Crystal & Case & Functional & Remark & Result \\
\hline
amorphous Ta$_2$O$_5$ with 4.7×10¹⁴ OH/cm² & reaction Ru(tmm)(CO)3 → Ru(tmm)(CO)2* + CO (Ru(tmm)(CO)3 = tricarbonyl(trimethylenemethane)ruthenium) at a full inhibitor layer of acetylacetone (enol) (bound by Hacac + OH* → C5H7O2* + H2O; 3.1 per nm²), less one molecule per cell,, 1.27 nm² cell, gas at 10 Pa & transition-state theory on optB88-vdW//r2SCAN+rVV10 & not checked against measurements; one patch of a glass that a learned potential made; the slab has a lower form; with estimated vibrations & log10 of the rate constant of desorption of the gaseous product in s⁻¹ (250 °C) 12.9 \\
amorphous Al2O3 with 7.2 OH per nm² & reaction C4H4N* + H* → pyrrole at a full inhibitor layer of pyrrole (bound by pyrrole + OH* → C4H4N* + H2O; 2.7 per nm²), 1.11 nm² cell & transition-state theory on r2SCAN+rVV10 & this method missed its lab check on layers' densities and losses; one patch of a glass that a learned potential made; the slab has a lower form & log10 of the rate constant of desorption of the gaseous product in s⁻¹ (250 °C) 10.9 \\
model SiOCH: methylated a-SiO$_2$, 2.8 Si-CH$_3$ nm⁻², 1.4 OH nm⁻² & reaction C8H18O3P* + H2 → OctPO3H2 + H* at a full inhibitor layer of octylphosphonic acid (bound by OctPO3H2 + OH* → PC8H18O3* + H2O; 0.7 per nm²), 1.45 nm² cell, gas at 10 Pa & transition-state theory on HSE06-D3(BJ)//r2SCAN+rVV10 & r2SCAN+rVV10 missed its lab check on layers' densities and losses; one patch of a glass that a learned potential made; the slab may have a lower form & log10 of the rate constant of desorption of the gaseous product in s⁻¹ (250 °C) 12.2 \\
Ge(100)-(2×1), with one H on each dimer atom & reaction Ge-H* + BuSH → Ge-SBu* + H2 (BuSH = butanethiol), 1.28 nm² cell, gas at 10 Pa & transition-state theory on rev-vdW-DF2//r2SCAN+rVV10 & not checked against measurements & log10 of the rate constant of desorption of the gaseous product in s⁻¹ (250 °C) 12.8 \\
non-crystalline Si$_3$N$_4$ with 4.3 surface NH$_2$ and 4.3 surface NH per square nanometer & reaction N-H* + Ru(EtCp)2 → N-Ru(EtCp)* + EtCpH (Ru(EtCp)2 = bis(ethylcyclopentadienyl)ruthenium) at a full inhibitor layer of 1,2,4-triazole (bound by triazole + NH2* → C2H2N3* + NH3; 3.4 per nm²), less one molecule per cell,, 1.16 nm² cell, gas at 10 Pa & transition-state theory on r2SCAN+rVV10 & not checked against measurements; its edge-sharing tetrahedra may be unusually reactive; one patch of a glass that a learned potential made; the slab has a lower form; with estimated vibrations & log10 of the rate constant of desorption of the gaseous product in s⁻¹ (250 °C) 10.9; log10 of the reaction probability per collision (250 °C) -24.9 \\
amorphous HfO$_2$ with 6.7×10¹⁴ OH/cm² & reaction [C6H6N]* + HfCp2Cl2 → Cl* + [C6H6N]Hf(C5H5)2Cl (HfCp2Cl2 = dichlorobis(cyclopentadienyl)hafnium) at a full inhibitor layer of aniline (bound by aniline + OH* → C6H6N* + H2O; 4.2 per nm²), 1.19 nm² cell, gas at 10 Pa & transition-state theory on r2SCAN+rVV10 & not checked against measurements; one patch of a glass that a learned potential made; with estimated vibrations & log10 of the rate constant of desorption of the gaseous product in s⁻¹ (250 °C) 7.8; log10 of the reaction probability per collision (250 °C) -19.5 \\
amorphous TiO2 with 4.1 OH per nm² & reaction C2H5O* → C2H4 + O* + H* at a full inhibitor layer of ethanol (bound by EtOH + OH* → C2H5O* + H2O; 4.1 per nm²), 1.46 nm² cell & transition-state theory on r2SCAN+rVV10 & this method missed its lab check on layers' densities and losses; one patch of a glass that a learned potential made & log10 of the rate constant of desorption of the gaseous product in s⁻¹ (250 °C) 11.6 \\
chlorine-passivated Si$_{0.5}$Ge$_{0.5}$(100)-(2×1) surface with a single Cl on every dimer atom & reaction Cl* + SiH2Cl2 → H* + SiHCl3, 1.22 nm² cell, gas at 10 Pa & transition-state theory on optB88-vdW//r2SCAN+rVV10 & not checked against measurements; one random arrangement of the alloy & log10 of the rate constant of desorption of the gaseous product in s⁻¹ (250 °C) 12.9 \\
bare Cu(111) & reaction C2H5O* + H2 → EtOH + H* at a full inhibitor layer of ethanol (bound by EtOH → C2H5O* + ½ H2; 4.7 per nm²), 1.48 nm² cell, gas at 10 Pa & transition-state theory on r2SCAN+rVV10 & this method missed its lab check on layers' densities and losses & log10 of the rate constant of desorption of the gaseous product in s⁻¹ (250 °C) 11.1; log10 of the reaction probability per collision (250 °C) -6.6 \\
hydroxylated monoclinic ZrO$_2$($\bar{1}$11) with 4.5 bridging OH nm⁻² & reaction C4H9S* + H* → BuSH at a full inhibitor layer of butanethiol (bound by BuSH + OH* → C4H9S* + H2O; 3.0 per nm²), 1.33 nm² cell & transition-state theory on r2SCAN+rVV10 & this method missed its lab check on layers' densities and losses & log10 of the rate constant of desorption of the gaseous product in s⁻¹ (250 °C) 8.3 \\
Cu$_2$O(100) with a bridging OH density of 5.6 nm⁻², as a model of the native oxide on Cu & reaction [C2H5O]* + HfCl4 → Cl* + [C2H5O]HfCl3 at a full inhibitor layer of ethanol (bound by EtOH + OH* → C2H5O* + H2O; 5.6 per nm²), 1.43 nm² cell, gas at 10 Pa & transition-state theory on optB88-vdW//r2SCAN+rVV10 & not checked against measurements; other bonds change too; the separated products may be too high; with estimated vibrations & log10 of the rate constant of desorption of the gaseous product in s⁻¹ (250 °C) 12.2 \\
H-passivated Si(100)-2×1 with each dimer atom bonded to one H & reaction Si-H* + BuPO3H2 → Si-O2P(OH)Bu* + H2 (BuPO3H2 = butylphosphonic acid), 1.18 nm² cell, gas at 10 Pa & transition-state theory on optB88-vdW//r2SCAN+rVV10 & not checked against measurements & log10 of the rate constant of desorption of the gaseous product in s⁻¹ (250 °C) 12.4 \\
clean ruthenium (0001) surface & reaction C4H9S* → C4H8 + SH* at a full inhibitor layer of butanethiol (bound by BuSH → C4H9S* + ½ H2; 5.7 per nm²), 1.57 nm² cell & transition-state theory on optB88-vdW//r2SCAN+rVV10 & r2SCAN+rVV10 missed its lab check on layers' densities and losses; the product isn't quite the equation's; with estimated vibrations & log10 of the rate constant of desorption of the gaseous product in s⁻¹ (250 °C) 10.9 \\
clean C54-TiSi$_2$(001) & reaction [C4H9S]* + HfCl4 → Cl* + [C4H9S]HfCl3 at a full inhibitor layer of butanethiol (bound by BuSH → C4H9S* + H*; 5.1 per nm²), 1.57 nm² cell, gas at 10 Pa & transition-state theory on optB88-vdW//r2SCAN+rVV10 & not checked against measurements; other bonds change too; the slab has a lower form; with estimated vibrations & log10 of the rate constant of desorption of the gaseous product in s⁻¹ (250 °C) 12.7 \\
amorphous WO$_3$ slab with a surface OH density of 4.1 per nm², modeling the native oxide on tungsten & reaction O-H* + RuCp2 → O-Ru(C5H5)* + CpH (RuCp2 = bis(cyclopentadienyl)ruthenium), 1.46 nm² cell, gas at 10 Pa & transition-state theory on HSE06-D3(BJ)//r2SCAN+rVV10 & not checked against measurements; one patch of a glass that a learned potential made; other bonds change too; with estimated vibrations & log10 of the rate constant of desorption of the gaseous product in s⁻¹ (250 °C) 12.5 \\